Computed values

* In4Ga4As3Sb5 (P1), neutral Ga vacancy (site 3 of 4), 32-atom cell, from the pure elements: SG4 (remark: doubtful: it includes the strain energy of another functional's geometry) defect formation energy 2.1 eV
* U4ReOsAl6 (P-3m1): rVV10 (remark: doubtful: the cell and its end members may not have kept one structure) energy of mixing from U2OsAl3 and U2ReAl3 in the P63/mmc structure 0.516 meV/atom
* bismuth selenide chloride (BiSeCl) (Pnma): HSE06@PBE computed band gap 2.4 eV
* TiPd₈ (I4/mmm), neutral interstitial N, 27-atom cell, Pd-rich: SG4 (remark: doubtful: it includes the strain energy of another functional's geometry) defect formation energy 0.5 eV